DFT results

compound, space group, case, functional, remark, surface energy [J/m2]
Ta₂NiGe(001) slab, P2₁/m, t_film = 13.1 Å, DFT-HSE06, doubtful: it includes the strain energy of another functional's geometry, 2.56